Task: estimate the HSE06 result for tetragonal Sr4LiAg3Te4F4 (space group I-42m, tetragonal).
Answer: calculated energy gap 2.52 eV

Task: estimate the TASK result for tetragonal Ti2RuNiSb2(110) (space group I-42d, tetragonal) (film thickness 8.5 Å).
Answer: calculated energy gap 0.37 eV

Task: estimate the evGW0@r²SCAN result for orthorhombic C2N2H5Cl (space group Cmc21, orthorhombic).
Answer: calculated energy gap 9.46 eV

Q: What does vdW-DF2 give for monoclinic RuBiAs(001) (space group P21/c, monoclinic) (film thickness 9.0 Å)?
A: The calculated energy gap is 0.00 eV.